According to r2SCAN, CuH6O6Sr2 (#14) has a phonon cutoff frequency of 3703 cm-1, a zone-center wavenumber ν_LO of the highest longitudinal mode of 3703 cm-1, a ⟨ω_ph⟩ of 850 cm-1, a Debye characteristic temperature from the first moment of the phonon spectrum of 1630 K, a largest gap in the vibrational density of states (VDOS) of 2245 cm-1 and a phonon zero-point energy E_ZP of 158.0 meV per atom.

At the r2SCAN level, In4MgS8Sn (#160) shows a phonon cutoff frequency of 348 cm-1, a ⟨ω_ph⟩ of 180 cm-1, a Debye characteristic temperature from the first moment of the phonon spectrum of 345 K, a largest gap in the vibrational density of states (VDOS) of 19 cm-1, a phonon zero-point energy E_ZP of 33.4 meV per atom and a c_V(298 K) of 0.377 J/(g K).

At the r2SCAN level, suolunite (Ca2Si2O5(OH)2·H2O) shows a phonon cutoff frequency of 3276 cm-1, a zone-center wavenumber ν_LO of the highest longitudinal mode of 3276 cm-1, a ⟨ω_ph⟩ of 747 cm-1, a Debye characteristic temperature from the first moment of the phonon spectrum of 1433 K, a largest gap in the vibrational density of states (VDOS) of 1057 cm-1 and a phonon zero-point energy E_ZP of 138.9 meV per atom.

According to r2SCAN, Ba3BiO6Sr (#148) has a phonon cutoff frequency of 520 cm-1, a ⟨ω_ph⟩ of 212 cm-1, a Debye characteristic temperature from the first moment of the phonon spectrum of 406 K, a largest gap in the vibrational density of states (VDOS) of 20 cm-1, a phonon zero-point energy E_ZP of 39.4 meV per atom and a c_V(298 K) of 0.306 J/(g K).

At the r2SCAN+U level, NbVO4 (C2/m) shows a phonon cutoff frequency of 944 cm-1, a zone-center wavenumber ν_LO of the highest longitudinal mode of 935 cm-1, a ⟨ω_ph⟩ of 385 cm-1, a Debye characteristic temperature from the first moment of the phonon spectrum of 738 K, a largest gap in the vibrational density of states (VDOS) of 0 cm-1 and a phonon zero-point energy E_ZP of 71.6 meV per atom.

According to r2SCAN, Fe5B2P (I4/mcm) has a phonon cutoff frequency of 693 cm-1, a ⟨ω_ph⟩ of 316 cm-1, a Debye characteristic temperature from the first moment of the phonon spectrum of 607 K, a largest gap in the vibrational density of states (VDOS) of 103 cm-1, a phonon zero-point energy E_ZP of 58.9 meV per atom and a c_V(298 K) of 0.487 J/(g K).

According to r2SCAN+rVV10, CuGaSeTe (#24) has a phonon cutoff frequency of 241 cm-1, a zone-center wavenumber ν_LO of the highest longitudinal mode of 240 cm-1, a ⟨ω_ph⟩ of 144 cm-1, a Debye characteristic temperature from the first moment of the phonon spectrum of 276 K, a largest gap in the vibrational density of states (VDOS) of 18 cm-1 and a phonon zero-point energy E_ZP of 26.7 meV per atom.

At the r2SCAN+rVV10 level, Ge5As2Te8 (P-3m1) (remark: has imaginary modes; may be too low, without LO-TO splitting) shows a phonon cutoff frequency of 188 cm-1.

According to r2SCAN+U, B2CeCrO6 (#148) has a phonon cutoff frequency of 1357 cm-1, a zone-center wavenumber ν_LO of the highest longitudinal mode of 1357 cm-1, a ⟨ω_ph⟩ of 524 cm-1, a Debye characteristic temperature from the first moment of the phonon spectrum of 1004 K, a largest gap in the vibrational density of states (VDOS) of 263 cm-1 and a phonon zero-point energy E_ZP of 97.4 meV per atom.

According to r2SCAN, Al2BaO7Sb2 (#155) has a phonon cutoff frequency of 1019 cm-1, a zone-center wavenumber ν_LO of the highest longitudinal mode of 1019 cm-1, a ⟨ω_ph⟩ of 375 cm-1, a Debye characteristic temperature from the first moment of the phonon spectrum of 719 K, a largest gap in the vibrational density of states (VDOS) of 169 cm-1 and a phonon zero-point energy E_ZP of 69.7 meV per atom.

At the r2SCAN+U level, BaCoO6Os (#149) shows a phonon cutoff frequency of 778 cm-1, a ⟨ω_ph⟩ of 378 cm-1, a Debye characteristic temperature from the first moment of the phonon spectrum of 724 K, a largest gap in the vibrational density of states (VDOS) of 96 cm-1, a phonon zero-point energy E_ZP of 70.2 meV per atom and a c_V(298 K) of 0.343 J/(g K).

According to r2SCAN, MnS6ScY2 (#14) (remark: may be too low, without LO-TO splitting) has a phonon cutoff frequency of 370 cm-1.

At the r2SCAN level, In2MgO4 (#74) shows a phonon cutoff frequency of 669 cm-1, a ⟨ω_ph⟩ of 344 cm-1, a Debye characteristic temperature from the first moment of the phonon spectrum of 660 K, a largest gap in the vibrational density of states (VDOS) of 20 cm-1, a phonon zero-point energy E_ZP of 64.0 meV per atom and a c_V(298 K) of 0.428 J/(g K).

According to r2SCAN, AsRhTi (#216) has a phonon cutoff frequency of 305 cm-1, a zone-center wavenumber ν_LO of the highest longitudinal mode of 304 cm-1, a ⟨ω_ph⟩ of 203 cm-1, a Debye characteristic temperature from the first moment of the phonon spectrum of 390 K, a largest gap in the vibrational density of states (VDOS) of 15 cm-1 and a phonon zero-point energy E_ZP of 37.8 meV per atom.

At the r2SCAN level, Al3Mg2MnS8 (#166) shows a phonon cutoff frequency of 445 cm-1, a ⟨ω_ph⟩ of 252 cm-1, a Debye characteristic temperature from the first moment of the phonon spectrum of 484 K, a largest gap in the vibrational density of states (VDOS) of 0 cm-1, a phonon zero-point energy E_ZP of 46.9 meV per atom and a c_V(298 K) of 0.692 J/(g K).

At the r2SCAN+U level, CrHO8Se3 (#62) shows a phonon cutoff frequency of 3655 cm-1 and a zone-center wavenumber ν_LO of the highest longitudinal mode of 3655 cm-1.